Simulation summary

formula & symmetry & case & method & net magnetic moment μ [μB per atom] \\
\hline
Rh2O3(II)-type Fe2O3(100) surface & Pbcn & 13.8 Å thick & DFT-HSE06 & 2.0 \\